Computed values

At the PBE+SOC level, rock-salt CHf (Fm-3m) (+1% [001] uniaxial strain) shows a near-Fermi-level density of states (DOS, window half-width ≈ 0.2 eV) of 0.134 states/eV per atom.
At the WC level, BaCu3Ga4 intermetallic (P4/mmm) (+1.5% isotropic strain within the (001) plane) shows a near-Fermi-level density of states (DOS, window half-width ≈ 0.2 eV) of 0.445 states/eV per atom.
According to LDA (VWN), AgNiAsCl (R3m) (at 20 GPa) has a near-Fermi-level density of states (DOS, window half-width ≈ 0.2 eV) of 0.453 states/eV per atom and an avg. Fermi velocity v_F of 3.915 10⁵ m/s.
According to GGA-PBE, the hafnium nitride HfN (P63/mmc) (+0.8% [0001] uniaxial strain) has a near-Fermi-level density of states (DOS, window half-width ≈ 0.2 eV) of 0.275 states/eV per atom, a strain-induced change in total energy of 1.096 meV per atom and an applied uniaxial stress (σ > 0 for tension) of 4.102 GPa.
At the GGA-PBE level, BGa3P3Sb (Pmm2) (remark: doubtful) shows a near-Fermi-level density of states (DOS, window half-width ≈ 0.2 eV) of 0.071 states/eV per atom.
According to r²SCAN, TlIn2 intermetallic (P6/mmm) (remark: doubtful) has a near-Fermi-level density of states (DOS, window half-width ≈ 0.2 eV) of 0.509 states/eV per atom and an avg. Fermi velocity v_F of 9.490 10⁵ m/s.
According to r²SCAN, Cd3PbS4 (Pm-3m) has a near-Fermi-level density of states (DOS, window half-width ≈ 0.2 eV) of 0.107 states/eV per atom.
According to GGA-PBEsol, Rb2PdAgF6 (Fm-3m) (on the lattice of K2PdAgF6) has a near-Fermi-level density of states (DOS, window half-width ≈ 0.2 eV) of 0.368 states/eV per atom.
According to r²SCAN, CoCu intermetallic (R-3m) has a near-Fermi-level density of states (DOS, window half-width ≈ 0.2 eV) of 0.535 states/eV per atom, an avg. Fermi velocity v_F of 5.316 10⁵ m/s, a near-E_F spin polarization of -49.19 % and a largest local magnetic moment (spin contribution) of 1.896 μ_B.
According to r²SCAN, C15 HfV2 (Fd-3m) has a near-Fermi-level density of states (DOS, window half-width ≈ 0.2 eV) of 2.260 states/eV per atom.
According to GGA-PBEsol, the lanthanum nickel zinc antimonide La2NiZnSb4 (P-4m2) ((110)-plane biaxial strain: -2.4%, cell clamped out of plane) has a near-Fermi-level density of states (DOS, window half-width ≈ 0.2 eV) of 0.306 states/eV per atom, a strain-induced change in total energy of 16.17 meV per atom and an average in-plane normal stress (+ tensile, − compressive) of -4.727 GPa.
At the GGA-PBEsol level, dhcp Al (P63/mmc) shows a near-Fermi-level density of states (DOS, window half-width ≈ 0.2 eV) of 0.401 states/eV per atom and an avg. Fermi velocity v_F of 13.01 10⁵ m/s.
At the r²SCAN level, the molybdenum nitride MoN (P63/mmc) (+2.4% [0001] uniaxial strain) (remark: doubtful: the average over energy may be far from the value at the Fermi level itself, and can even change the other way) shows a near-Fermi-level density of states (DOS, window half-width ≈ 0.2 eV) of 0.370 states/eV per atom.
According to DFT-LDA, Al2AsBN2 (I-4m2) has a near-Fermi-level density of states (DOS, window half-width ≈ 0.2 eV) of 0.299 states/eV per atom.
At the SCAN level, AsNb4P3 (Pmm2) shows a near-Fermi-level density of states (DOS, window half-width ≈ 0.2 eV) of 0.126 states/eV per atom.
At the WC level, HfWN2 (P-3m1) shows a near-Fermi-level density of states (DOS, window half-width ≈ 0.2 eV) of 0.218 states/eV per atom and an avg. Fermi velocity v_F of 4.250 10⁵ m/s.
According to r²SCAN, the bismuth vanadium telluride BiVTe4 (C2/m) has a near-Fermi-level density of states (DOS, window half-width ≈ 0.2 eV) of 0.734 states/eV per atom, a near-E_F spin polarization of 32.26 % and a largest local magnetic moment (spin contribution) of 1.784 μ_B.
At the DFT-LDA level, TaIrCo2 (P4/mmm) shows a near-Fermi-level density of states (DOS, window half-width ≈ 0.2 eV) of 0.812 states/eV per atom and an avg. Fermi velocity v_F of 3.222 10⁵ m/s.
According to GGA-PBEsol, CHf2N (R-3m) has a near-Fermi-level density of states (DOS, window half-width ≈ 0.2 eV) of 0.220 states/eV per atom and an avg. Fermi velocity v_F of 9.127 10⁵ m/s.
According to SCAN, the tantalum niobium vanadium nitride TaNb2VN4 (R3m) (external pressure of 4.5 GPa) has a near-Fermi-level density of states (DOS, window half-width ≈ 0.2 eV) of 0.578 states/eV per atom.
At the DFT-LDA level, the tin silicide Sn3Si5 (Cm) (external pressure of 8 GPa) shows a near-Fermi-level density of states (DOS, window half-width ≈ 0.2 eV) of 0.137 states/eV per atom.
According to rVV10, ThZn2 intermetallic (P6/mmm) (fixed ThNi2 cell) has a near-Fermi-level density of states (DOS, window half-width ≈ 0.2 eV) of 1.074 states/eV per atom.
At the GGA-PBEsol level, the iron nickel oxide FeNiO2 (P4/mmm) shows a near-Fermi-level density of states (DOS, window half-width ≈ 0.2 eV) of 1.007 states/eV per atom, an avg. Fermi velocity v_F of 1.837 10⁵ m/s, a near-E_F spin polarization of -58.02 % and a largest local magnetic moment (spin contribution) of 3.734 μ_B.
At the r²SCAN level, PtSeTeZn (P4/mmm) (+1.2% [110] uniaxial strain) shows a near-Fermi-level density of states (DOS, window half-width ≈ 0.2 eV) of 0.284 states/eV per atom, an avg. Fermi velocity v_F of 11.02 10⁵ m/s, a strain-induced change in total energy of 1.623 meV per atom and an applied uniaxial stress (σ > 0 for tension) of 2.042 GPa.
At the r²SCAN level, Fe3Pt2Ni3 intermetallic (Pmmm) shows a near-Fermi-level density of states (DOS, window half-width ≈ 0.2 eV) of 0.505 states/eV per atom, a near-E_F spin polarization of -46.82 % and a largest local magnetic moment (spin contribution) of 3.242 μ_B.
At the PW91 level, CaZn2Ga2 intermetallic (P4/nmm) shows a near-Fermi-level density of states (DOS, window half-width ≈ 0.2 eV) of 0.330 states/eV per atom.
At the RPBE level, NiTi2 intermetallic (Fm-3m) shows a near-Fermi-level density of states (DOS, window half-width ≈ 0.2 eV) of 1.857 states/eV per atom and an avg. Fermi velocity v_F of 1.975 10⁵ m/s.
According to vdW-DF2, Pd (I4/mmm) has a near-Fermi-level density of states (DOS, window half-width ≈ 0.2 eV) of 1.684 states/eV per atom and an avg. Fermi velocity v_F of 3.599 10⁵ m/s.
According to PW91, Ti (P6/mmm) (at 3 GPa) has a near-Fermi-level density of states (DOS, window half-width ≈ 0.2 eV) of 0.980 states/eV per atom.
According to GGA-PBE, the copper cadmium tin oxide Cu2CdSnO4 (P-3m1) has a near-Fermi-level density of states (DOS, window half-width ≈ 0.2 eV) of 0.587 states/eV per atom and a largest local magnetic moment (spin contribution) of 0.000 μ_B.
According to revPBE, the copper hafnium vanadium oxide Cu2HfVO4 (P4/mmm) (external pressure of 16 GPa) has a near-Fermi-level density of states (DOS, window half-width ≈ 0.2 eV) of 0.308 states/eV per atom, a near-E_F spin polarization of 31.30 % and a largest local magnetic moment (spin contribution) of 1.990 μ_B.
According to GGA-PBEsol, GeSi3C4 (Cm) (-1% biaxial strain in the (001) plane) has a near-Fermi-level density of states (DOS, window half-width ≈ 0.2 eV) of 0.166 states/eV per atom.